First-principles data

When the (11-20) surface of Ti2PtNiAl2 in P-6m2 (6.5 Å film) is calculated with HISS, the workfunction is 4.84 eV.

We ran DFT (PBEsol) on perovskite GdNiO₃(100) in Pnma (10.9-Å-thick slab) and found that its workfunction is 5.56 eV.

When MgScNi(110) in P4/mmm (4.5-Å-thick slab) is calculated with HSEsol, the workfunction is 3.56 eV.

We ran r2SCAN meta-GGA on a nanosheet of VNi₂Te₃ in P2₁/m (1L nanosheet) and found that its workfunction is 4.69 eV.

When Y₃RhPd₂InSn₂(110) in Amm2 (3.6-Å-thick slab) is calculated with AM05, the workfunction is 2.75 eV.

When GdScGe(001) in I4/mmm (15.5-Å-thick slab) is calculated with DFT (PBEsol), the workfunction is 2.71 eV.

When Fe₂Al(110) in I4₁/amd (6.3-Å-thick slab) is calculated with r2SCAN meta-GGA, the workfunction is 4.14 eV.

We ran DFT-LDA on a nanosheet of Zr₂TiPdTe₈ (remark: doubtful) and found that its workfunction is 5.01 eV.

We ran MS1 on Bi substituting for Sn in a sheet of HfMoSn2Se8 (1 in 6) (remark: doubtful: a reported test of magnetic order or of stability may not show what is said of it) and found that its workfunction is 5.33 eV.

When a (100)-cut slab of YCu₂Si₂ (thickness ~8 Å, Au replacing the outermost Cu atoms) is calculated with r2SCAN meta-GGA, the workfunction is 4.40 eV.

When Y₅Cu₄Ga(110) in P4/mmm (7.3-Å-thick slab) is calculated with DFT-LDA, the workfunction is 3.58 eV.

We ran r2SCAN meta-GGA on Ag₃Cu₂(110) in I4/mmm (5.9-Å-thick slab) and found that its workfunction is 4.35 eV.

We ran HSE06 hybrid DFT on the (100) surface of Ir2Zn2B in P4/mbm (5.7 Å film) and found that its workfunction is 4.33 eV.

When NbNiCuAl(110) in F4̄3m (6.3-Å-thick slab) is calculated with DFT (PBEsol), the workfunction is 4.62 eV.

When InGaBi₂(110) in C2/m (12.8-Å-thick slab) is calculated with HSE12s, the workfunction is 4.09 eV.

We ran optB86b-vdW on a nanosheet of NiSe₂ in P3̄m1 (2-layer) and found that its workfunction is 5.24 eV.

When the (010) surface of AgInZrTe3 in P21/m (10.2 Å film) is calculated with DFT (PBEsol), the workfunction is 4.71 eV.

When the (0001) surface of Pt2Te in P63/mmc (4.3 Å film) is calculated with rVV10, the workfunction is 5.37 eV.

We ran DFT (PBEsol) on As incorporated on the O sublattice (As_O) in a sheet of GeO (As doping level: 12.5%) (remark: doubtful) and found that its workfunction is 4.67 eV.

We ran r²SCAN+SOC on Mo₃GeSi₅(010) in Imm2 (9.6-Å-thick slab) and found that its workfunction is 4.74 eV.

We ran GAM on the (11-20) surface of ZrTiB4 in P6/mmm (9.3 Å film) and found that its workfunction is 3.97 eV.

We ran DFT-LDA on Ti₅ZnSb₂(101) in I4/mcm (9.2-Å-thick slab) and found that its workfunction is 3.57 eV.

We ran BLYP on a (10-10) film of La3RuIn (about 13 Å thick (on the ordered crystal's own axes), with Lu for the outermost La) and found that its workfunction is 2.20 eV.

We ran r2SCAN meta-GGA on the (11-20) surface of ScSb in P63/mmc (10.2 Å film) and found that its workfunction is 4.34 eV.

We ran r2SCAN meta-GGA on a (001)-cut slab of BaRhIn₂ (thickness ~8 Å, Al replacing the outermost In atoms) and found that its workfunction is 3.66 eV.

We ran HSE06 hybrid DFT on the (100) surface of PdAuAg4 in C2/m (17.0 Å film) and found that its workfunction is 4.08 eV.

When a (100)-cut slab of ZnIn₈ (film thickness ~10 Å, {110}-oriented with respect to the parent cubic axes) is calculated with r2SCAN meta-GGA, the workfunction is 3.88 eV.

We ran DFT (PBEsol) on the (10-10) surface of In2GaN3 in P-3m1 (8.3 Å film) and found that its workfunction is 5.09 eV.

We ran WC on the (10-11) surface of Tl2CrF6 in P-3m1 (10.4 Å film) and found that its workfunction is 6.21 eV.

When CaRh₂Ge₂(100) in P4/nmm (4.2-Å-thick slab) is calculated with r2SCAN meta-GGA, the workfunction is 3.96 eV.

We ran r²SCAN+rVV10 on the (100) surface of Ge2Si2C in Imm2 (7.1 Å film) (remark: doubtful: the cells may differ in a second way, such as a distortion that only some of them made, so their differences needn't come from the stated change) and found that its workfunction is 4.50 eV.

When ThPt₂B₂C(100) in I4/mmm (3.8-Å-thick slab) is calculated with r2SCAN meta-GGA, the workfunction is 4.37 eV.